Q: What does DFT-PBEsol give for AlGa2PAs2 (space group P3m1, no. 156)?
A: The single-crystal elastic constant C13 is 36.82 GPa, the single-crystal elastic constant C33 is 151.1 GPa and the single-crystal elastic constant C44 is 39.11 GPa.

Task: estimate the GW (G₀W₀@PBE) result for GeSi9 (space group I-4).
Answer: calculated band gap 1.0 eV

Q: What does DFT-r2SCAN give for Sn2RbAs3O12 (space group R-3, no. 148) (remark: doubtful)?
A: The reciprocal of the direction-averaged inverse hole effective mass is 4.837 m_0.

Q: What does DFT-PBEsol give for Al2In4P3Sb3 (space group P3m1, no. 156)?
A: The volume per atom is 28 A^3/atom.